Simulation summary

ordered In₀.₅Al₀.₅Sb (11-20) surface (R3m), 11.4 Å film by r2SCAN+rVV10 → electron affinity χ 4.11 eV
GaSe, v_Ga[0] defect in a sheet, 36-atom cell by DFT (r2SCAN) → electron work function 5.85 eV
K₂PtF₆ (P-3), Fᵢ[0] defect, 27-atom cell, from the pure elements by DFT (PBE) (remark: doubtful: it includes the strain energy of another functional's geometry) → energy of formation 1.04 eV
Ti₃C₂Si (P6₃/mmc), v_Ti[0] defect (6-fold site), 48-atom cell, from the pure elements by DFT (r2SCAN) (remark: doubtful: it includes the strain energy of another functional's geometry) → energy of formation 7.50 eV
B19 TiAu martensite (110) surface, 7.3 Å film by RPBE → DOS within ~0.2 eV of E_F 1.018 states/eV per atom, spin polarization near E_F 28.99 %, largest on-site spin moment 0.690 Bohr magnetons
ordered In₀.₈Ga₀.₂Sb (100) surface (Imm2), 4.6 Å film by PET-MAD-S 1.6 (machine-learned potential) → surface formation energy 0.41 J m⁻²
Ta₂WSi₆, (001) slab, about 13 Å thick ({0001} on the underlying hexagonal axes), with Nb for the outermost Ta by DFT (PBE) → electron work function 3.95 eV
Ga₂AlAs₃ (Cm) by DFT (PBEsol) → crystal density 4.753 g/cc, average nearest-neighbor distance 2.453 Å, lattice constant a 17.44 Å, lattice parameter b 4.014 Å, length of lattice vector c 8.026 Å, β (conventional cell) 103.3 deg
B2 RuSi (110) surface, 10.3 Å film by DFT (PBE) → electron work function 5.06 eV
TiSi₂O₆ (C2) by DFT (PBEsol) → lattice constant a 9.393 Å, lattice parameter b 4.958 Å, length of lattice vector c 5.679 Å
LiInAg₆O₄ (R-3m) by MACE-MPA-0 (machine-learned potential) → formation energy -0.41 eV atom⁻¹
tetradymite-type Sb₂SeTe₂, free-standing 2D crystal, 3 layers by DFT (r2SCAN) → IP 4.66 eV
NaCl-type TlBr, Hᵢ[0] defect, 32-atom cell, Br-rich by PET-OMat-S (machine-learned potential) → energy of formation 1.79 eV
ordered PbS₀.₅Se₀.₅ (110) surface (P2/m), 7.4 Å film by DFT (LDA) → electron affinity χ 4.36 eV
PtAsF (P3m1) by DFT (LDA) (remark: doubtful: it includes the strain energy of another functional's geometry) → formation energy -0.80 eV atom⁻¹
KSbSe₂ (P2/c), Te_Se defect (site 2 of 2), 1 in 16 by DFT (LDA) → calculated largest E_g near the Fermi energy 0.961 eV, calculated energy of the lowest unoccupied state relative to the highest occupied state 0.961 eV
Ag (001) surface (Fm-3m), 8.2 Å film by DFT (PBE) → electron work function 4.19 eV [experiment: work function 4.64 eV (fcc, single crystal, (001) face)]
Hf₂TiN₃ (001) surface (Immm), 18.9 Å film by DFT (PBE) → surface formation energy 2.75 J m⁻²
Ba₂ZrTiO₆ (P4/mmm) by DFT (PBE) → formation energy -3.18 eV atom⁻¹
TiWAgCu₂ (110) surface (I4mm), 5.7 Å film by DFT (r2SCAN) → electron work function 4.16 eV
arsenopyrite-type RuSbTe (001) surface (P2₁/c), 6.1 Å film by DFT (r2SCAN) (remark: doubtful: it includes the strain energy of another functional's geometry) → surface formation energy 0.86 J m⁻²
NaBH₈O₇ (P-1), v_O[0] defect (site 5 of 7), 34-atom cell, from the pure elements by MACE-MPA-0+D3(BJ) (machine-learned potential) → energy of formation 3.95 eV
PtTe₂ (P-3m1), v_Te[0] defect, 27-atom cell by DFT (PBE) → average nearest-neighbor outward relaxation at the defect site 0.062 Å, largest displacement of a host atom 0.111 Å
BeZnSTe (Cm), (010) surface, 3.9 Å film by HSE06@PBE → calculated minimum direct energy gap 4.088 eV